DFT results

We ran HSE06 on r²SCAN+rVV10 geometries on NdLuO3 with the ilmenite structure (R-3, cell relaxed at zero pressure) (remark: not checked against measurements; the ilmenite-type cell's phonons weren't tested; 4f levels left out) and found that its calculated band gap is 5.54 eV.
When the etch step (*NH)(*O)2SiF + HF(g) + HF(g) → (*NH)(*O)SiF2 + *OH + HF(g) (HF breaking the Si-O back bond, with a second HF as the proton's relay; NH in place of one of the site's O neighbours) on α-cristobalite SiO2(101) surface with 4.9 single silanols/nm² (simulation cell of 1.63 nm²) is calculated with transition-state theory on HSE06-D3(BJ)//r²SCAN+rVV10 with a CCSD(T) cluster correction (remark: r2SCAN+rVV10 missed its lab check on barriers; a higher saddle may lie on the way), the log10 of the rate constant of crossing the barrier in s⁻¹ (from the adsorbed state, 25 °C) is -17.2, the log10 of the rate constant of crossing the barrier in s⁻¹ (from the adsorbed state, 250 °C) is -4.9 and the log10 of the rate constant of crossing the barrier in s⁻¹ (from the adsorbed state, 600 °C) is 1.6.
We ran hybrid DFT (HSE06) on an interstitial H atom complexed with a substitutional B impurity at the Si site in beta-Si3N4 (total magnetic moment 0 μB for q = 0 and 1 μB for q = -1, metastable configuration at q = -1) (remark: it has rearranged away from the named sites; one charge is never the lowest (negative U)) and found that its transition level above valence band (0/-1) is 5.20 eV and its transition level below conduction band (0/-1) is 0.56 eV.
When polar o-HfO2 with 6.25% of the cations replaced by Bi and 1.56% of the O sites left vacant as compensation (stress-free, single Hf30Bi2O63 special quasirandom structure, collective polarization reversal through the nonpolar tetragonal intermediate) is calculated with DFT (LDA) (remark: not checked against measurements; the tetragonal structure is distorted), the switching barrier is 79.4 meV per formula unit, the energy of the reversed state relative to the start, with the dopants left in place is 43.6 meV per formula unit and the spontaneous polarization (half the charge switched along c) is 50.8 μC/cm².
When the fragmentation of surface-bound Mo(C6H6)(NH3) into surface-bound Mo(NH3) and C6H6 on the (001) face of beta-Mo2N terminated by molybdenum and nitrogen is calculated with RPBE//rev-vdW-DF2 (remark: this method puts whole depositions too far uphill; close to its periodic image, so may depend on the cell's size), the reaction energy (each species adsorbed separately) is -0.57 eV.
We ran optB88-vdW//rev-vdW-DF2 on an adlayer of Cp on Si-terminated ZrSi2(021) (axes c < a < b) (in-plane cell area 1.53 nm²) (remark: not checked against measurements) and found that its mean formation energy per adsorbate (4.6 per nm², against CH4(g) and H2(g)) is 5.59 eV and its mean formation energy per adsorbate (5.2 per nm², against CH4(g) and H2(g)) is 5.78 eV.
We ran rev-vdW-DF2 on a 6-atom indium nucleus on the clean monoclinic HfO2(-111) surface (unreacted on the surface) (remark: the same calculation in r2SCAN+rVV10 missed its lab check; a larger cell may hold a lower, longer shape; the flat form isn't level) and found that its energy of the heaped or upright form less the flat-lying form is 0.21 eV.
We ran DFT (r2SCAN) on the Σ41 (540)[001] symmetric tilt grain boundary in fcc Ag (remark: this method missed its lab check; a lower structure may exist; may depend on the cell's size) and found that its grain boundary energy is 0.335 J/m² and its excess volume per area is 0.19 Å.